DFT results

compound, space group, case, method, remark, ionization energy [eV]
BaYFe2O5, P4/mmm, "(112) surface, ending in Fe over 2 O, from the bulk band edges", r2SCAN+U, -, 3.21
Ba5TeSe4, Immm, "(010) surface, ending in Ba5TeSe4 over Ba5TeSe4, from the bulk band edges", r2SCAN+rVV10, -, 4.53
Mg₂CdSeS₂ (3 1 0), No. 36, "terminated by MgCdSeS over MgS, from the bulk band edges", HSE, -, 7.01
NaNdSe₂ (10-11), No. 166, "terminated by a half layer of Na over Se, from the bulk band edges", r2SCAN+rVV10, 4f levels left out, 5.25
La5O2NS4, C2/m, "(001) surface, ending in half a plane of S over LaS, from the bulk band edges", r²SCAN, -, 5.19
Ba2VSi2O8, P4bm, "(110) surface, ending in Ba over 2 O, from the bulk band edges", r2SCAN+U, -, 3.38
BiHfSbO₆ (10-12), No. 163, "terminated by 2 O over O, from the bulk band edges", HSE, -, 7.11
antiperovskite K₃AuO (1 0 0), -, "terminated by a half layer of KAu over K₂O, from the bulk band edges", HSE, -, 3.19
CoSbS (1 0 0), No. 198, "terminated by SbS over Co, from the bulk band edges", HSE, -, 5.53
SrO2, Pnma, "(201) surface, ending in O over Sr, from the bulk band edges", r²SCAN, -, 3.80
BaCu₂GeS₄ (10-10), No. 152, "terminated by a half layer of S over S and Cu, from the bulk band edges", HSE, -, 5.46
La₂MgZnS₅ (1 0 0), No. 36, "terminated by La₂MgZnS₅ over La₂MgZnS₅, from the bulk band edges", r²SCAN, -, 5.10
Nd₂Te₃ (0 0 1), No. 62, "terminated by a half layer of Nd over Te, from the bulk band edges", HSE, 4f levels left out, 4.48
double perovskite NiMnSc₂O₆ (0 0 1), -, "terminated by a half layer of Sc₂O₂ over O, from the bulk band edges", r2SCAN+U, -, 4.97
NiSi₃P₄ (0 0 1), No. 121, "terminated by NiSi over 2 P, from the bulk band edges", HSE, -, 4.62
wurtzite-derived Mg₂PN₃ (1 1 0), -, "terminated by N over MgPN, from the bulk band edges", HSE, -, 6.05
Ba₂TaO₅ (0 0 1), No. 62, "terminated by Ba over O, from the bulk band edges", r²SCAN, -, 4.32
Gd2GeO5, Pnma, "(100) surface, ending in Ge over O, half a plane of O, half a plane of O and Gd, from the bulk band edges", HSE, -, 6.89
Te2O3F2, P-1, "(001) surface, ending in F over OF, from the bulk band edges", r2SCAN+rVV10, -, 7.45
Bi₃ScS₆ (14-50), No. 148, "terminated by 3 S over Bi₂S, from the bulk band edges", r2SCAN+rVV10, -, 5.71
Zr₃Pd₄Bi₂Sb₂ (1 0 1), No. 121, "terminated by Pd over ZrSb, from the bulk band edges", HSE, -, 4.26
orthorhombic YF₃ (1 0 1), No. 62, "terminated by F over F, from the bulk band edges", HSE, -, 10.85
CdZnSeS (10-14), No. 160, "terminated by Cd over S, from the bulk band edges", r²SCAN, -, 4.95
CdZn₄Te₄Se (1 0 0), No. 44, "terminated by CdZn₄Te₄Se over CdZn₄Te₄Se, from the bulk band edges", r2SCAN+rVV10, -, 5.45
α-Sr₂Cu(BO₃)₂ (2 1 -1), -, "terminated by O (out of BO₂) over O (out of BO), B (out of BO), BO (out of BO₂) and Sr₂O₂, from the bulk band edges", r²SCAN, -, 4.61
Ag₃SbF₁₂ (0 0 1), No. 2, "terminated by F over 2 F, from the bulk band edges", HSE, -, 9.64
CaLu2O4, Pnma, "(100) surface, ending in Ca over O, from the bulk band edges", HSE, -, 5.26
Ba₃(AsO₄)₂ (01-12), No. 166, "terminated by O over Ba, from the bulk band edges", HSE, -, 6.96
Rb₂Se₂ (11-20), No. 189, "terminated by Rb over 2 Rb and 6 Se, from the bulk band edges", HSE, -, 3.16
YPSe₃S (0 0 1), No. 2, "terminated by Se over SeS, from the bulk band edges", HSE, -, 6.40
LaY₂ScSe₆ (01-12), No. 146, "terminated by 2 Se over La, from the bulk band edges", r2SCAN+rVV10, -, 5.50
Mg₃Nb₆O₁₁ (01-11), No. 164, "terminated by a half layer of Mg over Nb, from the bulk band edges", r²SCAN, -, 2.80